PBEsol+SOC predicts that CsCl-type neptunium monoarsenide has a density of states within about 0.2 eV of the Fermi energy of 2.219 states/eV per atom, a maximum local spin moment of 3.420 μ_B and a magnitude of the largest atomic orbital magnetic moment of 2.557 μ_B. When NpAs (NaCl type, Fm-3m) is measured, the ordered moment is 2.5 μB (single crystal, for Np, field-induced ferromagnetic state at 50 kOe, neutron diffraction).
DFT-LDA predicts that the (001) surface of AuHf in P4/nmm (12.5 Å film) has a density of states within about 0.2 eV of the Fermi energy of 0.721 states/eV per atom.
DFT-LDA gives a freestanding sheet of Zr3NbS8 in R-3m (layer count 2) a density of states within about 0.2 eV of the Fermi energy of 0.400 states/eV per atom.
r2SCAN+SOC gives LaZnRhGe2 in I-4m2 a density of states within about 0.2 eV of the Fermi energy of 0.495 states/eV per atom.
DFT-LDA predicts that CaTl3 (111) in Pm-3m (16.5-Å-thick slab) (remark: doubtful) has a density of states within about 0.2 eV of the Fermi energy of 0.652 states/eV per atom.
HSE12s gives Fe4PtNi in Pmmm a density of states within about 0.2 eV of the Fermi energy of 0.400 states/eV per atom, a spin polarisation in the vicinity of the Fermi level of -51.00 % and a maximum local spin moment of 3.376 μ_B.
r2SCAN+D3(BJ)-ATM+SOC gives Nb2Pt (101) in I4/mcm (12.0-Å-thick slab) a density of states within about 0.2 eV of the Fermi energy of 0.960 states/eV per atom.
vdW-DF2 predicts that the (11-20) surface of V2CGe in R3m (8.8 Å film) has a density of states within about 0.2 eV of the Fermi energy of 0.793 states/eV per atom.
HSE predicts that a (110) film of ThSb (about 11 Å thick) has a density of states within about 0.2 eV of the Fermi energy of 0.637 states/eV per atom.
BEEF-vdW gives PdNiSn2 (10-10) in P-3m1 (6.9-Å-thick slab) (remark: doubtful) a density of states within about 0.2 eV of the Fermi energy of 0.525 states/eV per atom.
HSEsol+SOC gives a (0001) thin film of Ni2AgIn2 (slab thickness of about 10 Å, indexed in the ordered cell, In atoms nearest the surface replaced with Al) a density of states within about 0.2 eV of the Fermi energy of 0.416 states/eV per atom.
r2SCAN+rVV10 gives the (311) surface of USi3 in Pm-3m (12.0 Å film) a density of states within about 0.2 eV of the Fermi energy of 1.002 states/eV per atom.